Simulation summary

formula	space group	method	surface energy [J/m²]
CuHg2AlTe4(0 1 0) surface	No. 31	r2SCAN+rVV10	0.27